DFT results

DFT-r2SCAN gives MgCa4Sr5Te10 (P2/m, No. 10) a shear modulus G of 21 GPa and a Young's modulus E of 52 GPa.
phonons alone in r2SCAN, at 300 K predicts that Zn2MgLu (Fm-3m, No. 225) has an electron mean free path λ at 300 K (r2SCAN) of 14.9 nm.
DFT-r2SCAN gives a (331) slab of WZn3N4 (P-43m, No. 215) (remark: may be polar) an E_surf of 1.9 J m⁻².
DFT-HSE06 predicts that beta-Ca2SiO4 (P21/c) has a calculated minimum direct energy gap of 6.65 eV.
r2SCAN+rVV10 predicts that Cu2BaSb4 (Fddd, No. 70) has a highest zone-centre vibrational wavenumber excluding the longitudinal-optical (LO) shift of 204 cm^-1 and a min. optical phonon freq. of -42 cm^-1.
DFT-r2SCAN gives ordered MnCo2Ge0.5Si0.5 (R-3m, No. 166) a maximum local magnetic moment of 3.11 μ_B, a spontaneous magnetization of 1.30 T, an absolute value of the spin polarization at EF of 97 % and an energy by which FM order is favored over the best competing order of 167 meV per magnetic atom.
DFT-r2SCAN gives ThBiY2O4 (P4/mmm, No. 123) a lowest of the three principal plasma energies of 0.08 eV, a second-largest principal plasma energy ħω_p as a fraction of the largest of 1, an α_sol (flat surface) of 54 %, a T_vis (daylight, 10 nm thick film) of 94 %, a −ε1/ε2 at 633 nm of 0.00 and a reflectance R at λ = 633 nm of 39 %.
Meep, on r2SCAN with the gap of HSE06 predicts that IrYH6 (P3221, No. 154) has an ER of the wire-grid polarizer (WGP) at 193 nm of 34.8 dB and a WGP transmission T (λ = 193 nm) of 25 %.
DFT-r2SCAN predicts that CaHgO2 (R-3m) has a bulk modulus B0 of 77 GPa.
DFT-r2SCAN gives a (010) slab of TiLi2Cs2O4 (P-1, No. 2) an E_surf of 0.3 J m⁻².
G0W0 from PBEsol gives L12 Au3Ag (Pm-3m, No. 221) (start: PBEsol) a G0W0/PBEsol hot-electron lifetime at 2 eV of 16.5 fs, an electron λ_inel (2 eV, G₀W₀ on PBEsol) of 24.5 nm, a hole lifetime at 2 eV (G0W0 on PBEsol) of 23.0 fs, a PBEsol+G₀W₀ inelastic mean free path (IMFP) of 2 eV holes of 7.3 nm and an electron λ_inel (5 eV, G₀W₀ on PBEsol) of 4.3 nm.
r2SCAN+rVV10 gives NF3·3HF (R-3, No. 148) a net magnetic moment μ of 0.0 Bohr magnetons per atom.
DFT-r2SCAN predicts that Ga3Co2Li (P-3m1, No. 164) has a net magnetic moment μ of 0.0 Bohr magnetons per atom.
TASK gives BeNaP (P63/mmc, No. 194) a calculated smallest vertical gap minus fundamental gap at the TASK level of 0.91 eV.
r2SCAN, from the Fermi surface gives Ba2BiHgO6 (Fm-3m) an average plasma frequency ωp of 3.39 eV.
r2SCAN, intrinsic part, bands filled at 300 K predicts that Sn2Bi2Te3 (R-3m, No. 166) has a σSH (r2SCAN) of 237 ħ/e S/cm and a r²SCAN intrinsic SHC for a spin current polarized along its flow direction of 172 ħ/e S/cm.